CoAg3 in Pmm2, +1.5% uniaxial strain along [100]
functional: PW91
remark: doubtful
mean Fermi velocity: 2.559 10⁵ m/s

B2 AuZn in Pm-3m
functional: DFT (PBEsol)
remark: doubtful
mean Fermi velocity: 15.22 10⁵ m/s

ordered Hf0.5Ti0.5N in P-6m2
functional: MS2
remark: doubtful
mean Fermi velocity: 4.304 10⁵ m/s

AgNiPCl in R3m
functional: DFT (PBEsol)
mean Fermi velocity: 2.337 10⁵ m/s

CuAlO2 in P3m1
functional: PBE+U
mean Fermi velocity: 1.318 10⁵ m/s

δ-TaN in Fm-3m
functional: DFT (PBEsol)
mean Fermi velocity: 10.34 10⁵ m/s

TlGaSb2 in P4/mmm, on the lattice of TlGaBi2
functional: DFT (PBE)
remark: doubtful
mean Fermi velocity: 8.326 10⁵ m/s

AgCuAl in P3m1, strained +6.75% in shear between [1-100] and [11-20]
functional: DFT (PBE)
mean Fermi velocity: 9.160 10⁵ m/s

ordered MnS0.5Te0.5 in R-3m, uniaxial strain ε = +2.4% along [0001]
functional: DFT (PBE)
mean Fermi velocity: 2.116 10⁵ m/s
largest spin moment on one atom: 3.670 μB

bcc Au
functional: SCAN
mean Fermi velocity: 14.53 10⁵ m/s

MnFeNi in Imm2, biaxially strained by +2.4% in the (001) plane, cell otherwise fixed
functional: DFT (PBEsol)
remark: doubtful
mean Fermi velocity: 2.108 10⁵ m/s
energy relative to the unstrained cell: 24.00 meV/atom
mean in-plane stress, positive in tension: 14.92 GPa

CuGaO2 in P3m1, at 6 GPa
functional: DFT (PBE)
mean Fermi velocity: 1.125 10⁵ m/s

NiAs-type ScTe in P63/mmc, +1% biaxial strain in the (0001) plane
functional: AM05
remark: doubtful
mean Fermi velocity: 3.459 10⁵ m/s

LuIn3 in Pm-3m
functional: PBE+D4
mean Fermi velocity: 7.978 10⁵ m/s

GePb3 in P-4m2, pressure: 1 GPa
functional: DFT (PBEsol)
remark: doubtful
mean Fermi velocity: 6.116 10⁵ m/s

CoAgAl in I4mm, uniaxial strain ε = +0.8% along [001]
functional: rev-vdW-DF2
mean Fermi velocity: 4.532 10⁵ m/s
energy relative to the unstrained cell: 0.200 meV/atom
uniaxial stress, positive in tension: 0.553 GPa

CsCl-type AuMg
functional: LDA (VWN)
remark: doubtful
mean Fermi velocity: 13.47 10⁵ m/s

WC-type VN in P-6m2
functional: DFT (PBE)
mean Fermi velocity: 2.433 10⁵ m/s

Ni2AgCu in Fm-3m
functional: WC
mean Fermi velocity: 1.961 10⁵ m/s
largest spin moment on one atom: 0.149 μB

In2NAs in R3m
functional: DFT-LDA
remark: doubtful
mean Fermi velocity: 3.901 10⁵ m/s

L12 AuCu3, biaxially strained by +1.6% in the (001) plane, cell otherwise fixed
functional: DFT (r2SCAN)
remark: doubtful
mean Fermi velocity: 8.785 10⁵ m/s

AlB2-type HoB2, (0001) plane strained biaxially by +2%
functional: DFT (r2SCAN)
mean Fermi velocity: 5.831 10⁵ m/s
largest spin moment on one atom: 3.967 μB
energy relative to the unstrained cell: 11.44 meV/atom
mean in-plane stress, positive in tension: 7.629 GPa

AgZn in P4/mmm
functional: PBE+D3(BJ)
remark: doubtful: the k-mesh, or the interpolation on it, may be too coarse
mean Fermi velocity: 14.77 10⁵ m/s
energy relative to the CsCl type structure: -1.94 meV/atom

L10 MnPd
functional: DFT (r2SCAN)
remark: not the ground state
mean Fermi velocity: 8.150 10⁵ m/s
spin polarisation near the Fermi level: -14.67 %
largest spin moment on one atom: 4.160 μB
experiment: MnPd (CuAuI type, P4/mmm): ordered moment = 4.4 μB (for Mn, 298 K, neutron diffraction)

L12 FeNi3 in Pm-3m, +0.5% uniaxial strain along [001]
functional: DFT (r2SCAN)
remark: doubtful
mean Fermi velocity: 3.867 10⁵ m/s

TaMoCN in P3m1
functional: DFT (PBE)
remark: doubtful
mean Fermi velocity: 3.620 10⁵ m/s

Ag2Hg in P6/mmm, lattice parameters set to Ag2Bi values
functional: DFT (r2SCAN)
remark: doubtful
mean Fermi velocity: 10.53 10⁵ m/s

EuGa2 in P6/mmm
functional: DFT (PBEsol)
mean Fermi velocity: 2.591 10⁵ m/s
largest spin moment on one atom: 6.518 μB

ordered Sn0.5Ge0.25Si0.25 in R3m, uniaxial ε_[0001] = -3%, ε⊥ = 0
functional: DFT-LDA
remark: doubtful
mean Fermi velocity: 4.354 10⁵ m/s
energy relative to the unstrained cell: 9.763 meV/atom

Cu3Au-type SnNi3
functional: DFT (PBEsol)
mean Fermi velocity: 1.627 10⁵ m/s

PdIn in P-3m1
functional: DFT (PBEsol)
remark: doubtful
mean Fermi velocity: 5.838 10⁵ m/s

Mn2OTe in P3m1
functional: DFT (PBE)
mean Fermi velocity: 2.953 10⁵ m/s
spin polarisation near the Fermi level: -39.06 %
largest spin moment on one atom: 3.788 μB